## [MoO₂F₃(H₂O)]⁻ = [MoO₂F₃(OH)]²⁻ + H⁺ (aqueous)
PBE0-D3(BJ)/SMD//B3LYP-D4 with 12 explicit outer waters results
remark: the same calculation in ωB97M-V/SMD missed its lab check; the method's mean absolute error on like measurements is 2.2 log units
pKa at 25 °C: 5.5

## ionization equilibrium H₂SO₃ ⇌ H⁺ + HSO₃⁻ (aqueous), ligand, in any protonation state: sulfite
PBE0-D3(BJ)/SMD//B3LYP-D4 with no outer waters and a literature proton hydration energy results
remark: the same calculation in ωB97M-V/SMD missed its lab check; the method's mean absolute error on like measurements is 3.8 log units
pKa at 25 °C: -0.4

## deprotonation of aqueous [Al(H₂O)₆]³⁺ to give [Al(OH)(H₂O)₅]²⁺ and H⁺
r²SCAN-D4/SMD//B3LYP-D4 with no outer waters and a literature proton hydration energy results
remark: the same calculation in ωB97M-V/SMD missed its lab check; the method's mean absolute error on like measurements is 4.0 log units
pKa at 25 °C: -1.2

## reaction [Cu(C₂HO₄)(H₂O)₂](aq) ⇌ [Cu(C₂O₄)(H₂O)]⁻(aq) + H₂O + H⁺(aq), ligand, in any protonation state: oxalate
ωB97M-V/SMD//B3LYP-D4 with no outer waters and a literature proton hydration energy results
remark: this method missed its lab check; the method's mean absolute error on like measurements is 4.1 log units
pKa at 25 °C: 0.8
standard Gibbs energy of reaction at 25 °C: 4.8 kJ/mol

## the aqueous equilibrium [Pt(NH3)(H2O)3]²⁺ ⇌ [Pt(NH3)(OH)(H2O)2]⁺ + H⁺
ωB97M-V/SMD//B3LYP-D4 with 12 explicit outer waters results
remark: this method missed its lab check; the method's mean absolute error on like measurements is 1.6 log units
pKa at 25 °C: 3.2
standard Gibbs energy of reaction at 25 °C: 18.2 kJ/mol

## ionization equilibrium [Sb(OH)₃] + H₂O ⇌ H⁺ + [Sb(OH)₄]⁻ in water
PBE0-D3(BJ)/SMD//B3LYP-D4 with 12 explicit outer waters results
remark: the same calculation in ωB97M-V/SMD missed its lab check; the method's mean absolute error on like measurements is 2.2 log units
pKa at 25 °C: 12.2

## the aqueous equilibrium [PO3(OH)]²⁻ ⇌ [PO4]³⁻ + H⁺
LC-ωPBE-D3(BJ)/SMD//B3LYP-D4 with no outer waters and a literature proton hydration energy results
remark: the same calculation in ωB97M-V/SMD missed its lab check; the method's mean absolute error on like measurements is 4.1 log units
pKa at 25 °C: 23.7

## the aqueous equilibrium CH2N4 ⇌ CHN4⁻ + H⁺, ligand, in any protonation state: tetrazolate
PBE0-D3(BJ)/SMD//B3LYP-D4 with 12 explicit outer waters results
remark: the method's mean absolute error on like measurements is 1.6 log units
pKa at 25 °C: 3.9

## the aqueous equilibrium HCl ⇌ Cl⁻ + H⁺
ωB97M-V/SMD//B3LYP-D4 with 12 explicit outer waters plus a DLPNO-CCSD(T) correction found without them results
remark: the method's mean absolute error on like measurements is 1.0 log units; a species often fell apart among outer waters
pKa at 25 °C: -5.8

## deprotonation of [Fe(C₂H₆O₇P₂)(OH)(H₂O)₃] to [Fe(C₂H₅O₇P₂)(OH)(H₂O)₃]⁻ and H⁺ in aqueous solution, ligand, in any protonation state: 1-hydroxyethane-1,1-diphosphonate
ωB97M-V/SMD//B3LYP-D4 with no outer waters and a literature proton hydration energy results
remark: this method missed its lab check; the method's mean absolute error on like measurements is 4.1 log units
pKa at 25 °C: 0.9
standard Gibbs energy of reaction at 25 °C: 5.1 kJ/mol

## the aqueous equilibrium [Cu(C2H5O7P2)(H2O)4]⁻ ⇌ [Cu(C2H5O7P2)(OH)(H2O)2]²⁻ + H2O + H⁺, ligand, in any protonation state: 1-hydroxyethane-1,1-diphosphonate
ωB97M-V/SMD//B3LYP-D4 with no outer waters and a literature proton hydration energy results
remark: this method missed its lab check; the method's mean absolute error on like measurements is 4.1 log units
pKa at 25 °C: 3.3
standard Gibbs energy of reaction at 25 °C: 18.9 kJ/mol

## deprotonation of [TaF₃(OH)₂(H₂O)] to [TaOF₃(OH)(H₂O)]⁻ and H⁺ in aqueous solution
PBE0-D3(BJ)/SMD//B3LYP-D4 with 12 explicit outer waters results
remark: the same calculation in ωB97M-V/SMD missed its lab check; the method's mean absolute error on like measurements is 2.2 log units
pKa at 25 °C: 1.1

## aqueous equilibrium [Bi(C3H4N2)(H2O)7]³⁺ ⇌ [Bi(C3H4N2)(OH)(H2O)4]²⁺ + 2 H2O + H⁺, ligand, in any protonation state: pyrazole
PBE0-D3(BJ)/SMD//B3LYP-D4 with no outer waters and a literature proton hydration energy results
remark: the same calculation in ωB97M-V/SMD missed its lab check; the method's mean absolute error on like measurements is 4.1 log units
pKa at 25 °C: -1.4

## aqueous H⁺ dissociation ([Ni(C₄H₄O₆)(H₂O)₅] = [Ni(C₄H₃O₆)(H₂O)₃]⁻ + 2 H₂O + H⁺), ligand, in any protonation state: L-tartrate
ωB97M-V/C-PCM//B3LYP-D4 with no outer waters and a literature proton hydration energy results
remark: the same calculation in ωB97M-V/SMD missed its lab check
pKa at 25 °C: 12.6

## the aqueous equilibrium [LaF5]²⁻ + H2O ⇌ [LaF5(OH)]³⁻ + H⁺
ωB97M-V/SMD//B3LYP-D4 with no outer waters and a literature proton hydration energy results
remark: this method missed its lab check; the method's mean absolute error on like measurements is 4.1 log units
pKa at 25 °C: 19.3
standard Gibbs energy of reaction at 25 °C: 109.9 kJ/mol

## [Hf(OH)₅(H₂O)]⁻ = [Hf(OH)₆]²⁻ + H⁺ (aqueous)
ωB97M-V/C-PCM//B3LYP-D4 with no outer waters and a literature proton hydration energy results
remark: the same calculation in ωB97M-V/SMD missed its lab check
pKa at 25 °C: 15.2

## the aqueous equilibrium [Ag(HSO4)(H2O)3] ⇌ [Ag(SO4)(H2O)3]⁻ + H⁺, ligand, in any protonation state: sulfate
PBE0-D3(BJ)/SMD//B3LYP-D4 with no outer waters and a literature proton hydration energy results
remark: the same calculation in ωB97M-V/SMD missed its lab check; the method's mean absolute error on like measurements is 4.1 log units; a structure keeps a stray imaginary mode
pKa at 25 °C: 3.3

## acid dissociation [GaCl(H₂O)₅]²⁺ ⇌ [GaCl(OH)(H₂O)₄]⁺ + H⁺ in water
PBE0-D3(BJ)/SMD//B3LYP-D4 with no outer waters and a literature proton hydration energy results
remark: the same calculation in ωB97M-V/SMD missed its lab check; the method's mean absolute error on like measurements is 4.1 log units
pKa at 25 °C: 0.1

## loss of H⁺ from [Al(C₃H₂O₄)(H₂O)₄]⁺ to give [Al(C₃H₂O₄)(OH)(H₂O)₃] in water, ligand, in any protonation state: malonate
r²SCAN-D4/SMD//B3LYP-D4 with no outer waters and a literature proton hydration energy results
remark: the same calculation in ωB97M-V/SMD missed its lab check; the method's mean absolute error on like measurements is 4.0 log units
pKa at 25 °C: 2.6

## deprotonation of [As(H₂PO₄)(OH)₂] to [As(HPO₄)(OH)₂]⁻ and H⁺ in aqueous solution, ligand, in any protonation state: phosphate
ωB97M-V/C-PCM//B3LYP-D4 with no outer waters and a literature proton hydration energy results
remark: the same calculation in ωB97M-V/SMD missed its lab check
pKa at 25 °C: -0.5

## the aqueous equilibrium C6H5N3 ⇌ C6H4N3⁻ + H⁺, ligand, in any protonation state: benzotriazole
ωB97M-V/C-PCM//B3LYP-D4 with no outer waters and a literature proton hydration energy results
remark: the same calculation in ωB97M-V/SMD missed its lab check
pKa at 25 °C: 10.8

## the aqueous equilibrium [Au(OH)(H2O)] ⇌ [Au(OH)2]⁻ + H⁺
ωB97M-V/SMD//B3LYP-D4 with 12 explicit outer waters results
remark: this method missed its lab check; the method's mean absolute error on like measurements is 1.6 log units
pKa at 25 °C: 8.8
standard Gibbs energy of reaction at 25 °C: 50.3 kJ/mol

## ionization equilibrium HNO₂ ⇌ H⁺ + NO₂⁻ (aqueous), ligand, in any protonation state: nitrite
ωB97M-V/C-PCM//B3LYP-D4 with no outer waters and a literature proton hydration energy results
remark: the same calculation in ωB97M-V/SMD missed its lab check
pKa at 25 °C: 3.3

## deprotonation of [WO₂(H₂PO₄)(OH)(H₂O)₂] to [WO₂(HPO₄)(OH)(H₂O)₂]⁻ and H⁺ in aqueous solution, ligand, in any protonation state: phosphate
ωB97M-V/SMD//B3LYP-D4 with no outer waters and a literature proton hydration energy results
remark: this method missed its lab check; the method's mean absolute error on like measurements is 4.1 log units
pKa at 25 °C: -1.9
standard Gibbs energy of reaction at 25 °C: -10.6 kJ/mol

## acid dissociation [Al(HO₂)(H₂O)₅]²⁺ ⇌ [Al(HO₂)(OH)(H₂O)₄]⁺ + H⁺ in water, ligand, in any protonation state: peroxide
ωB97M-V/C-PCM//B3LYP-D4 with no outer waters and a literature proton hydration energy results
remark: the same calculation in ωB97M-V/SMD missed its lab check
pKa at 25 °C: -4.4

## the aqueous equilibrium [Zn(H3SiO4)(H2O)5]⁺ ⇌ [Zn(H3SiO4)(OH)(H2O)4] + H⁺, ligand, in any protonation state: silicate
LC-ωPBE-D3(BJ)/SMD//B3LYP-D4 with no outer waters and a literature proton hydration energy results
remark: the same calculation in ωB97M-V/SMD missed its lab check; the method's mean absolute error on like measurements is 4.1 log units
pKa at 25 °C: 11.0

## the aqueous equilibrium CH4O3S ⇌ CH3O3S⁻ + H⁺, ligand, in any protonation state: methanesulfonate
DLPNO-CCSD(T)/CBS//B3LYP-D4 plus ωB97M-V/SMD solvation with no outer waters and a literature proton hydration energy results
remark: the same calculation in ωB97M-V/SMD missed its lab check; the method's mean absolute error on like measurements is 3.2 log units
pKa at 25 °C: -4.6

## deprotonation of [Cu(SO₄)(H₂O)₅] to [Cu(SO₄)(OH)(H₂O)₄]⁻ and H⁺ in aqueous solution, ligand, in any protonation state: sulfate
PBE0-D3(BJ)/SMD//B3LYP-D4 with 12 explicit outer waters results
remark: the same calculation in ωB97M-V/SMD missed its lab check; the method's mean absolute error on like measurements is 2.2 log units
pKa at 25 °C: 5.4

## the aqueous equilibrium C2H6NO2⁺ ⇌ C2H5NO2 + H⁺, ligand, in any protonation state: acetohydroxamate
PBE0-D3(BJ)/SMD//B3LYP-D4 with no outer waters and a literature proton hydration energy results
remark: the same calculation in ωB97M-V/SMD missed its lab check; the method's mean absolute error on like measurements is 3.8 log units
pKa at 25 °C: -4.2

## the aqueous equilibrium [WO2(HPO4)(OH)(H2O)2]⁻ ⇌ [WO2(HPO4)(OH)2(H2O)]²⁻ + H⁺, ligand, in any protonation state: phosphate
r²SCAN-D4/SMD//B3LYP-D4 with no outer waters and a literature proton hydration energy results
remark: the same calculation in ωB97M-V/SMD missed its lab check; the method's mean absolute error on like measurements is 4.0 log units
pKa at 25 °C: 4.8

## reaction [Sb(C₄H₄O₆)(OH)(H₂O)₂](aq) ⇌ [Sb(C₄H₃O₆)(OH)(H₂O)]⁻(aq) + H₂O + H⁺(aq), ligand, in any protonation state: L-tartrate
ωB97M-V/SMD//B3LYP-D4 with 12 explicit outer waters results
remark: this method missed its lab check; the method's mean absolute error on like measurements is 1.6 log units
pKa at 25 °C: 3.2
standard Gibbs energy of reaction at 25 °C: 18.1 kJ/mol

## the aqueous equilibrium C3H6O3 ⇌ C3H5O3⁻ + H⁺, ligand, in any protonation state: L-lactate
ωB97M-V/SMD//B3LYP-D4 with 12 explicit outer waters results
remark: the method's mean absolute error on like measurements is 1.1 log units
pKa at 25 °C: 2.3
standard Gibbs energy of reaction at 25 °C: 13.3 kJ/mol